{"formula": "hexagonal LuAuGe", "sg": "P63mc", "xc": "r2SCAN", "D_calc [g/cm^3]": 12.35, "formation energy with respect to competing phases [meV/atom]": -66, "cohesive energy E_c [eV/atom]": 4.70, "N(E_F) [per eV per atom]": 0.11}
{"formula": "monoclinic Y2Pt9Ge3", "sg": "C2/c", "xc": "r2SCAN", "D_calc [g/cm^3]": 15.23, "formation energy with respect to competing phases [meV/atom]": 12, "cohesive energy E_c [eV/atom]": 5.90, "N(E_F) [per eV per atom]": 0.34}
{"formula": "cubic Zr7TaC8", "sg": "Fm-3m", "xc": "r2SCAN", "D_calc [g/cm^3]": 7.44, "formation energy with respect to competing phases [meV/atom]": -1, "cohesive energy E_c [eV/atom]": 7.78, "N(E_F) [per eV per atom]": 0.16}
{"formula": "Zr30PO12N30", "sg": "P1", "case": "no spin", "xc": "r2SCAN", "D_calc [g/cm^3]": 6.39, "cohesive energy E_c [eV/atom]": 7.00, "N(E_F) [per eV per atom]": 0.082}
{"formula": "TlO(OH)", "sg": "Pmn21", "xc": "r2SCAN", "D_calc [g/cm^3]": 8.70, "formation energy with respect to competing phases [meV/atom]": -1}
{"formula": "monoclinic Sc2V2O7", "sg": "C2/m", "xc": "r²SCAN+U+rVV10", "D_calc [g/cm^3]": 3.63, "formation energy with respect to competing phases [meV/atom]": 38}
{"formula": "AuCu3-type ScIn3", "xc": "r2SCAN", "D_calc [g/cm^3]": 7.14, "formation energy with respect to competing phases [meV/atom]": -18, "cohesive energy E_c [eV/atom]": 3.20, "N(E_F) [per eV per atom]": 0.52}
{"formula": "orthorhombic NbCoBe", "sg": "Imma", "xc": "PBEsol", "D_calc [g/cm^3]": 7.66, "formation energy with respect to competing phases [meV/atom]": 40, "N(E_F) [per eV per atom]": 1.01}
{"formula": "trigonal Zr9O2N4", "sg": "P-3c1", "xc": "PBEsol", "D_calc [g/cm^3]": 7.15, "formation energy with respect to competing phases [meV/atom]": 19, "N(E_F) [per eV per atom]": 0.40}
{"formula": "trigonal YSc2N3", "sg": "P-3m1", "xc": "r2SCAN", "D_calc [g/cm^3]": 4.91, "formation energy with respect to competing phases [meV/atom]": 55, "cohesive energy E_c [eV/atom]": 6.47}
{"formula": "α-NaFeO2-type SrHfN2", "case": "no spin", "xc": "r2SCAN", "D_calc [g/cm^3]": 8.56, "cohesive energy E_c [eV/atom]": 6.03}
{"formula": "rhombohedral Bi4Te5S", "sg": "R-3m", "xc": "r²SCAN+rVV10", "D_calc [g/cm^3]": 7.48, "formation energy with respect to competing phases [meV/atom]": 1, "cohesive energy E_c [eV/atom]": 2.88}
{"formula": "Cu16FeMo7O32", "sg": "P1", "xc": "r2SCAN", "D_calc [g/cm^3]": 5.20, "formation energy with respect to competing phases [meV/atom]": 68, "cohesive energy E_c [eV/atom]": 4.84}
{"formula": "monoclinic SrPt4As6", "sg": "C2/c", "xc": "r²SCAN+rVV10", "D_calc [g/cm^3]": 10.16, "formation energy with respect to competing phases [meV/atom]": -26, "cohesive energy E_c [eV/atom]": 4.83}
{"formula": "orthorhombic CsNdCdTe3", "sg": "Cmcm", "xc": "r²SCAN+rVV10", "D_calc [g/cm^3]": 5.58, "formation energy with respect to competing phases [meV/atom]": -23, "experiment": "density = 5.596 g/cm³ (orthorhombic, X-ray density)"}
{"formula": "cubic TaMo3", "sg": "Fm-3m", "xc": "r2SCAN", "D_calc [g/cm^3]": 12.07, "formation energy with respect to competing phases [meV/atom]": 19, "cohesive energy E_c [eV/atom]": 6.33, "N(E_F) [per eV per atom]": 0.50}
{"formula": "orthorhombic BaCrN2", "sg": "Cmce", "xc": "r2SCAN", "D_calc [g/cm^3]": 5.55, "formation energy with respect to competing phases [meV/atom]": 31, "cohesive energy E_c [eV/atom]": 4.74, "N(E_F) [per eV per atom]": 0.21}
{"formula": "monoclinic Na2Mg2C12O12·2H2O", "sg": "P21/c", "xc": "r2SCAN", "D_calc [g/cm^3]": 2.14, "formation energy with respect to competing phases [meV/atom]": 137, "cohesive energy E_c [eV/atom]": 5.53}
{"formula": "sulvanite (Cu3VS4)", "xc": "r2SCAN", "D_calc [g/cm^3]": 3.95, "formation energy with respect to competing phases [meV/atom]": -121, "cohesive energy E_c [eV/atom]": 4.23, "experiment": "density = 4 g/cm³ (sulvanite, specific gravity)"}
{"formula": "SrYPd2", "sg": "P4/mmm", "xc": "r2SCAN", "D_calc [g/cm^3]": 6.87, "formation energy with respect to competing phases [meV/atom]": 19, "cohesive energy E_c [eV/atom]": 4.28, "N(E_F) [per eV per atom]": 0.55}
{"formula": "orthorhombic ZnSiAsP", "sg": "I212121", "xc": "r2SCAN", "D_calc [g/cm^3]": 4.11, "formation energy with respect to competing phases [meV/atom]": 8, "cohesive energy E_c [eV/atom]": 3.43}
{"formula": "ZrCu", "sg": "P21/m", "xc": "r²SCAN+rVV10", "D_calc [g/cm^3]": 7.45, "formation energy with respect to competing phases [meV/atom]": 31, "cohesive energy E_c [eV/atom]": 5.19, "N(E_F) [per eV per atom]": 0.83, "experiment": "ZrCu (amorphous): density = 7.404 g/cm³"}
{"formula": "hexagonal SrNiP", "sg": "P-6m2", "xc": "r2SCAN", "D_calc [g/cm^3]": 4.95, "formation energy with respect to competing phases [meV/atom]": 51, "cohesive energy E_c [eV/atom]": 4.23, "N(E_F) [per eV per atom]": 0.53}
{"formula": "orthorhombic CrIrO4", "sg": "Cmmm", "xc": "r2SCAN", "D_calc [g/cm^3]": 8.42, "formation energy with respect to competing phases [meV/atom]": 2, "cohesive energy E_c [eV/atom]": 5.24, "N(E_F) [per eV per atom]": 0.28}
{"formula": "TaFeSi", "sg": "Pnma", "case": "no spin", "xc": "r2SCAN", "D_calc [g/cm^3]": 11.14, "cohesive energy E_c [eV/atom]": 6.24, "N(E_F) [per eV per atom]": 0.712}
{"formula": "tetragonal MgNiO2", "sg": "I41/amd", "xc": "r²SCAN+U", "D_calc [g/cm^3]": 5.19, "formation energy with respect to competing phases [meV/atom]": -1}
{"formula": "orthorhombic ZrSn2S4", "sg": "Pbam", "xc": "r²SCAN+rVV10", "D_calc [g/cm^3]": 4.16, "cohesive energy E_c [eV/atom]": 4.64}
{"formula": "Ba3LaO4", "sg": "C2/m", "xc": "r²SCAN+rVV10", "D_calc [g/cm^3]": 6.48, "formation energy with respect to competing phases [meV/atom]": 11, "cohesive energy E_c [eV/atom]": 5.71, "N(E_F) [per eV per atom]": 0.22}
{"formula": "orthorhombic Mg5Se4S", "sg": "Immm", "xc": "r²SCAN+rVV10", "D_calc [g/cm^3]": 3.95, "formation energy with respect to competing phases [meV/atom]": 8, "cohesive energy E_c [eV/atom]": 3.81}
{"formula": "cubic MoZn7", "sg": "Fm-3m", "xc": "revTPSS", "D_calc [g/cm^3]": 8.22, "N(E_F) [per eV per atom]": 0.30}
{"formula": "orthorhombic Ca2In2O5", "sg": "Ima2", "xc": "r2SCAN", "D_calc [g/cm^3]": 5.08, "formation energy with respect to competing phases [meV/atom]": 101, "cohesive energy E_c [eV/atom]": 4.95}
{"formula": "cubic Hf4N", "sg": "P-43m", "case": "no spin", "xc": "r2SCAN", "D_calc [g/cm^3]": 11.71, "cohesive energy E_c [eV/atom]": 6.48, "N(E_F) [per eV per atom]": 1.854}